With DFT (PBEsol), we obtain for Pt on Ni's site in NiAl (Pm-3m) (remark: not checked against measurements) a defect formation energy relative to the lowest-energy Pt site at the Ni-rich limit where a native defect becomes spontaneous of 0.02 eV, a defect formation energy relative to the lowest-energy Pt site at the Al-rich limit where a native defect becomes spontaneous of 0.00 eV and a relative formation energy of Pt (most stable site = 0) at chemical potentials midway between the two limits of 0.00 eV. Calculations on Pt_{Co} in cobalt disilicide (CoSi2) (#225) with RPBE (remark: not checked against measurements) yield a defect formation energy relative to the lowest-energy Pt site at the Co-rich limit where a native defect becomes spontaneous of 0.00 eV, a defect formation energy relative to the lowest-energy Pt site at the Si-rich limit where a native defect becomes spontaneous of 0.00 eV and a relative formation energy of Pt (most stable site = 0) at chemical potentials midway between the two limits of 0.00 eV. Calculations on Pt_{Si} in molybdenum disilicide (MoSi2) (#139) with DFT (PBEsol) (remark: not checked against measurements) yield a defect formation energy relative to the lowest-energy Pt site at the Mo-rich limit where a native defect becomes spontaneous of 0.00 eV, a defect formation energy relative to the lowest-energy Pt site at the Si-rich limit where a native defect becomes spontaneous of 5.15 eV and a relative formation energy of Pt (most stable site = 0) at chemical potentials midway between the two limits of 0.83 eV. With DFT (r2SCAN), we obtain for Pt on Si's site in RuSi (Pm-3m) (remark: not checked against measurements) a defect formation energy relative to the lowest-energy Pt site at the Ru-rich limit where a native defect becomes spontaneous of 1.84 eV, a defect formation energy relative to the lowest-energy Pt site at the Si-rich limit where a native defect becomes spontaneous of 3.31 eV and a relative formation energy of Pt (most stable site = 0) at chemical potentials midway between the two limits of 2.57 eV. With DFT (r2SCAN), we obtain for Pt_{Si} in titanium disilicide (TiSi2) (#70) (cell axes in order of increasing length a, b, c) (remark: not checked against measurements) a defect formation energy relative to the lowest-energy Pt site at the Ti-rich limit where a native defect becomes spontaneous of 0.00 eV, a defect formation energy relative to the lowest-energy Pt site at the Si-rich limit where a native defect becomes spontaneous of 4.10 eV and a relative formation energy of Pt (most stable site = 0) at chemical potentials midway between the two limits of 1.36 eV. With RPBE, we obtain for Pt_{Co} in cobalt monosilicide (CoSi) (#198) (remark: not checked against measurements) a defect formation energy relative to the lowest-energy Pt site at the Co-rich limit where a native defect becomes spontaneous of 0.32 eV, a defect formation energy relative to the lowest-energy Pt site at the Si-rich limit where a native defect becomes spontaneous of 0.00 eV and a relative formation energy of Pt (most stable site = 0) at chemical potentials midway between the two limits of 0.00 eV. With RPBE, we obtain for Pt on Si's site in WSi2 (I4/mmm) (remark: not checked against measurements) a defect formation energy relative to the lowest-energy Pt site at the W-rich limit where a native defect becomes spontaneous of 0.00 eV, a defect formation energy relative to the lowest-energy Pt site at the Si-rich limit where a native defect becomes spontaneous of 3.59 eV and a relative formation energy of Pt (most stable site = 0) at chemical potentials midway between the two limits of 0.00 eV. With DFT (PBEsol), we obtain for Pt_{Ta} in tantalum disilicide (TaSi2) (#180) (remark: not checked against measurements) a defect formation energy relative to the lowest-energy Pt site at the Ta-rich limit where a native defect becomes spontaneous of 3.38 eV, a defect formation energy relative to the lowest-energy Pt site at the Si-rich limit where a native defect becomes spontaneous of 0.00 eV and a relative formation energy of Pt (most stable site = 0) at chemical potentials midway between the two limits of 0.27 eV.